When SiH₄ adsorbed on the Cl-precovered (8.0 nm⁻²), Si-terminated (112) surface of tetragonal WSi₂ (1.24 nm² surface supercell) is calculated with rev-vdW-DF2 (remark: the surface itself rearranges; the layer rearranges into a lower form than its reference; may include a further rebuilding of the surface), the silicon–hydrogen bond length in the adsorbate is 1.49 Å.